First-principles data

Formula  Symmetry  Case  Method  Remark  Result
trigonal Ba3 O9 W1 Y2  P-3m1  -  DFT-r2SCAN  -  calculated least direct gap 3.00 eV; calculated band gap with spin-orbit coupling 2.87 eV
Ca6Sn2NF  Fm-3m  -  r²SCAN + SOC  The undoped crystal's own electrons and holes change the coefficient by 10 μV/K or more up to 10¹⁸ per cm³ at 600 K and up to 10¹⁹ at 900 K, and the second set's often at heavier doping and lower temperature too. Those values hang on the gap, and on giving electrons and holes the same relaxation time. r2SCAN usually makes a gap too narrow. HSE06 gives these bands a gap of 0.51 eV  undoped conductivity over relaxation time (300 K) 0.0088 ×10¹⁸ per Ω m s; undoped conductivity over relaxation time (600 K) 0.31 ×10¹⁸ per Ω m s; undoped conductivity over relaxation time (900 K) 1.3 ×10¹⁸ per Ω m s
triclinic C1 O7 Si1 Y2  P-1  at 600 K  DFT-r2SCAN  -  frequency below which heat is carried in 100 nm grains (50%) 80 cm-1; frequency below which heat is carried in 100 nm grains (90%) 270 cm-1
chalcopyrite ZnGeSb$_2$  I-42d  at 600 K  r²SCAN+rVV10  -  lattice thermal conductivity 7.3 W/(m K); isotopically pure lattice thermal conductivity 7.4 W/(m K); lattice thermal conductivity in 100 nm grains 3.7 W/(m K); lattice thermal diffusivity 5.0 mm²/s; isochoric heat capacity 1.46 MJ/(m³ K); heat capacity weighted anharmonic linewidth percent of frequency 1.6